Simulation summary

SiC in P6_3mc, #186, silicon recoil atom, 4H polytype, PKA on one of the inequivalent sites with 4 C nearest neighbors, 192-atom supercell at 0 K, recoil along [0.71 0.07 -0.78 1], 22° from the direction to a bonded neighbor, impact parameter 0.7 Å with the C atom 1.8 Å ahead; r2SCAN molecular dynamics (remark: not checked against measurements; from the kinematics of one head-on collision with a free atom); minimum Xe ion energy to give the threshold recoil (for any lasting damage) 111 eV; minimum electron energy to give the threshold recoil (for any lasting damage) 540 keV
Si in Fd-3m, recoiling Si atom, bonded to 4 Si, 144-atom cell at 0 K, kicked along [0.78 0.26 1], 25° from pointing at a bonded neighbour, on a line that passes 0.9 Å from the Si atom 3.7 Å ahead; r2SCAN molecular dynamics (remark: not checked against measurements; may be too low, as the damage wasn't relaxed; from the kinematics of one head-on collision with a free atom); minimum Xe ion energy to give the threshold recoil (for any lasting damage) 33.9 eV; minimum electron energy to give the threshold recoil (for any lasting damage) 209 keV
Si3N4, nitrogen recoil atom, β-Si3N4 structure, PKA off the threefold axes with 3 Si neighbors, 182-atom supercell, 0 K, recoil direction [0.1 -0.05 -0.05 1], 38° from the direction to a bonded neighbor, impact parameter 1.1 Å with the Si atom 1.4 Å ahead; r2SCAN molecular dynamics (remark: not checked against measurements; from the kinematics of one head-on collision with a free atom); minimum Xe ion energy to give the threshold recoil (for any lasting damage) 56.5 eV; minimum electron energy to give the threshold recoil (for any lasting damage) 113 keV